First-principles data

| Crystal | Case | Theory | Remark | ⁷¹Ga quadrupole coupling constant (C_Q) [MHz] |
|---|---|---|---|---|
| amorphous InGaZnO4 (cooled at 270 K/ps) | Ga atom (bonded to 4 O; 3.37 Å from the defect) at interstitial H (charge -1; as a hydroxyl; nearest metals Zn at 2.3 Å, In at 2.5 Å, In at 2.6 Å, In at 2.7 Å and In at 2.9 Å) | LAK on r²SCAN geometries | such values missed their lab check; a learned potential made the glass; metals trap two of the electrons, and in HSE06 such forms are almost never as stable as charge +1 | 12.0 |